Calculated properties

crystal; symmetry; system; method; remark; result; experimental value
TaCoGe; F-43m; -; PBEsol; -; mean atomic volume 15 Å³ per atom; -
La4SbAs2Te; P2/m; -; HSE12; -; lowest zone-centre optic mode frequency (negative when imaginary) 70.34 1/cm; -
PdPt5Ge3; No. 38; -; PBEsol; -; density of states N(E) averaged over approximately EF ± 0.2 eV 0.211 states/eV per atom; -
V5MnFe4; No. 123; under biaxial strain of +1.5% in the (001) plane; PBEsol; -; net magnetization 0.3 μ_B/atom; -
CdCoF5; No. 71; -; SevenNet-l3i5 (machine-learned potential); -; bulk modulus B 61 GPa; -
Ta2MoWSi2C6; No. 8; -; PBEsol; -; mean atomic volume 12 Å³ per atom; -
sodium hexafluorochromate(III) (Na3CrF6); No. 163; -; LDA; doubtful: it includes the strain energy of another functional's geometry; heat of formation -2.9 eV per atom; -
Cs2SnBr4I2; I4/mmm; -; BLYP; doubtful; harmonic mean of the directional hole effective masses 1.377 m₀; -
Ir3Co; No. 139; -2% uniaxial deformation along [001]; r2SCAN; -; "density of states N(E) averaged over approximately EF ± 0.2 eV 0.721 states/eV per atom; mean Fermi velocity ⟨vF⟩ 4.945 10⁵ m/s; spin polarization around the Fermi energy -17.08 %; highest spin moment of any atom 2.061 μB"; -
Ag5Pt2; I4/mmm; on the lattice of Ag5Cu2; HSE06; -; density of states N(E) averaged over approximately EF ± 0.2 eV 0.393 states/eV per atom; -
rocksalt zinc(II) oxide; -; -; HSE06; -; "cell parameter a 4.274 Å; density 6.921 g cm⁻³; average nearest-neighbor distance 2.137 Å; shortest Zn–neighbor distance in the first coordination shell 2.137 Å; maximum first-shell bond length around zinc 2.137 Å"; a = 4.275 Å (rocksalt, high-pressure phase, X-ray diffraction), density = 6.91 g/cm³ (rock salt)
CuBiS2; No. 122; -; r²SCAN+D3(BJ); -; computed min. direct gap 0.427 eV; CuBiS2 (Pnma): band gap = 1.65 eV